Simulation summary

With r2SCAN, we obtain for Na2ZrPoO6 in R-3 a hull distance of 28 meV atom⁻¹, a cohesive energy of the solid of 4.72 eV/atom, a theoretical density of 5.73 g/cm^3 and a formation energy E_f calculated with spin–orbit coupling (SOC) of -1.935 eV/atom.
With r2SCAN+U shifted to the HSE06 gap, we obtain for K4NiPd3O8 in C2/m a long-wavelength refractive index of 2.41, an ε_inf of 5.80, a refractive index at 589 nm of 2.68, a birefringence in the long-wavelength limit of 0.530, a 589 nm birefringence of 0.939 and a direct optical absorption onset E_onset at 1 μm⁻¹ of 1.96 eV.
With r2SCAN+U, we obtain for Cd2UF8 in I-42m a ΔHf of -3.2 eV/atom.
With r2SCAN, we obtain for Ni6GaSn in P-6m2 an elastic stiffness constant C11 of 302 GPa, an elastic stiffness constant C12 of 138 GPa, an elastic stiffness constant C13 of 123 GPa, an elastic stiffness constant C33 of 343 GPa and an elastic stiffness constant C44 of 64.8 GPa.